Calculated properties

We ran transition-state theory on optB88-vdW//r2SCAN+rVV10 on the reaction O-[C8H11O2Si]* + Hf(NMe2)4 → O-Hf(NMe2)3* + [C8H11O2Si]NMe2 (Hf(NMe2)4 = tetrakis(dimethylamido)hafnium) at a full inhibitor layer of trimethoxy(phenyl)silane (bound by SiPh(OMe)3 + H* → SiC8H11O2* + CH4O; 2.1 per nm²) on a-SiO2 with a surface OH coverage of 4.1 per nm² (1.45 nm² surface unit cell, gas-phase pressure of 10 Pa) (remark: not checked against measurements; one patch of a glass that a learned potential made; the slab has a lower form; with estimated vibrations) and found that its log10 of the net rate per site in s⁻¹, ignoring competing reactions (150 °C) is -13.4, its log10 of the net rate per site in s⁻¹, ignoring competing reactions (250 °C) is -12.1 and its log10 of the net rate per site in s⁻¹, ignoring competing reactions (350 °C) is -11.3.